[DFT-PBEsol] polar orthorhombic (Pca21) HfO2 with Ba on 6.25% of the cation sites and compensating vacancies on 3.12% of the O sites, (001) film at +2% biaxial strain, one quasi-random Hf30Ba2O62 cell (remark: not checked against measurements): cell length a = 5.379 Å, b = 5.117 Å, cell length c = 5.045 Å
[DFT-r2SCAN] amorphous Ga2O3, O atom (neighbours Ga at 1.85 Å (which has 4 O), Ga at 1.89 Å (5 O), Ga at 2.04 Å (5 O); 2.37 Å from the defect) at an O vacancy (charge +2; the missing O was bonded to 3 Ga; nearest metals Ga at 2.1 Å, Ga at 2.1 Å, Ga at 2.3 Å, Ga at 2.7 Å and Ga at 3.1 Å) (remark: not checked against measurements; a learned potential made the glass; without the cell's charged background, about 0.2 eV higher per unit of positive charge; with the core hole its sign may differ): O 1s binding energy shift without final-state effects, relative to the O average in the defect-free film = 0.23 eV, defect-induced initial-state shift in the O 1s binding energy of the same atom = 0.95 eV
[DFT-r2SCAN] N-doped amorphous In-Zn-O (one N_O, In:Zn = 1:1), site mean (remark: a learned potential made the glass; not checked against measurements, and a related check on crystals missed; the RPA puts such levels lower in energy): (+/-) CTL below the CBM = 0.33 eV
[rev-vdW-DF2] surface reaction CHCCHCO_ads → CHCCHC_ads + O_ads on single-crystal Rh(111): dTS(C-O), breaking bond = 1.93 Å, magnitude of the TS imaginary frequency with the slab atoms held fixed = 440 1/cm, net QTAIM charge on the adsorbate in the transition state = -1.02 e, zero-point energy contribution to the forward activation barrier = -0.05 eV
[DD-PBE0 on HSE06 geometries] gallium nitride, hydrogen-vacancy pair (H_i–V_Ga), charge 0, spin 1, about Cs symmetry, nucleus: Ga with 4 N at 1.88 to 1.99 Å, 3.29 Å from the atom with the most spin, mean of 2 alike (remark: the isotropic part lacks core polarization): ⁶⁹Ga isotropic hyperfine coupling = -10.9 MHz, dipolar hyperfine coupling T(⁶⁹Ga) (A∥ = A_iso + 2T) = -0.31 MHz
[r2SCAN+rVV10] α-cristobalite SiO2(101) with a single-silanol density of 4.9 nm⁻², band of the umbrella of CH3 bonded to N (2 modes per cell) at the reacting site after the step O-H* + Mo(NtBu)2(NMe2)2 → O-Mo(NtBu)2(NMe2)* + HNMe2, 1.6 nm² supercell (remark: not checked against measurements; the product may have lower forms): out-of-plane IR intensity per cell = 0.7 km/mol
[scalar-relativistic Hartree-Fock] isolated neutral F–Cr diatomic system, state: lowest found, energy reference: free atoms (remark: not checked against measurements): V(r = 0.125 Å) = 10614.4 eV, V(r = 0.15 Å) = 7716.2 eV, V(r = 0.2 Å) = 4412.3 eV, V(r = 0.25 Å) = 2736.3 eV, V(r = 0.3 Å) = 1820.1 eV, V(r = 0.35 Å) = 1278.4 eV
[optB88-vdW//rev-vdW-DF2] reaction Ta(HN(CH3)2)(N(CH3)2)2N* → Ta(N(CH3)2)2N* + HN(CH3)2* on N-terminated ε-TaN(10-11) (remark: this method puts whole depositions too far uphill): reaction energy at infinite separation of the adsorbed species = -1.26 eV